MgVO3 in R-3 by r2SCAN -> calculated minimum direct energy gap 0.88 eV
O3-potassium chromite by r2SCAN -> calculated minimum direct energy gap 3.00 eV
PF3 in P63mc by HSE06 -> calculated minimum direct energy gap 7.59 eV
Cs2SnTe3 in C2/m, No. 12 by HSE06 -> calculated minimum direct energy gap 1.74 eV
Ba2SiSe4 in P21/m, No. 11 by r2SCAN+rVV10 -> calculated minimum direct energy gap 2.77 eV
Ra(N3)2 in C2/m by r2SCAN -> calculated minimum direct energy gap 4.26 eV
La3SbTe3 in Cc, No. 9 by r2SCAN+rVV10 -> calculated minimum direct energy gap 0.98 eV
CsLi2Sb in Fm-3m by HSE06 -> calculated minimum direct energy gap 1.75 eV
MgInCl3 in P63/mmc by HSEsol -> calculated minimum direct energy gap 4.52 eV, density 3.29 g/cm3, E_compound − E_competing phases 37 meV atom⁻¹
metatelluric acid in P21/c, No. 14 by HSE06 -> calculated minimum direct energy gap 3.98 eV
Zn2P2S6 in C2 by HSE06 -> calculated minimum direct energy gap 3.52 eV
Cs2LiAlF6 in Fm-3m, No. 225 by PBE0 -> calculated minimum direct energy gap 10.06 eV, density 4.43 g/cm3, E_compound − E_competing phases 90 meV atom⁻¹
sodium tetrahydroborate in Cmc21, No. 36 by PBE -> calculated minimum direct energy gap 6.20 eV
bismuth tetroxide in P2/c, No. 13 by HSE06 -> calculated minimum direct energy gap 1.69 eV; vs observed: BiO2 (monoclinic, C2/c): optical gap 2.0 eV (powder, UV-Vis diffuse reflectance)
GeSi2O6 in I212121, No. 24 by HSE06 -> calculated minimum direct energy gap 6.71 eV
CaLu4ON4 in I4/mmm, No. 139 by r2SCAN -> calculated minimum direct energy gap 0.50 eV
KBiTi2O6 in Pmm2, No. 25 by HSE06 -> calculated minimum direct energy gap 4.64 eV; vs observed: K0.5Bi0.5TiO3 (alloy, P4mm): optical gap 3.01 eV (ceramic, direct, (αhν)^2 plot, UV-visible Tauc plot)
Na2SnSe2 in P-3m1 by HSE06 -> calculated minimum direct energy gap 1.87 eV, density 4.02 g/cm3, E_compound − E_competing phases 124 meV atom⁻¹
CsCd3ScTe5 in R3m, No. 160 by HSE06 -> calculated minimum direct energy gap 1.95 eV
ordered MnSe0.4S0.6 in C2, No. 5 by HSE06 -> calculated minimum direct energy gap 3.25 eV
Cs4P2O7 in Cm, No. 8 by r2SCAN -> calculated minimum direct energy gap 3.90 eV
BaSc2F8 in C2/m, No. 12 by HSE06 -> calculated minimum direct energy gap 8.06 eV
KBeSb in P63/mmc by HSE06 -> calculated minimum direct energy gap 1.84 eV
protactinium pentafluoride in I422, No. 97 by HSE06 -> calculated minimum direct energy gap 4.62 eV